NiLa2SiS6 in P4/mmm, #123 by GGA-PBEsol -> lattice constant a 4.531 Å, cell length c 9.032 Å, density ρ 4.988 g/cm3, average nearest-neighbour interatomic distance 2.430 Å